At the DD-RSH-CAM level, interstitial P in zincblende AlAs (remark: the guest may have taken a host atom's site) shows a distance from the P atom to its nearest neighbour, Al (charge +3) of 2.42 Å.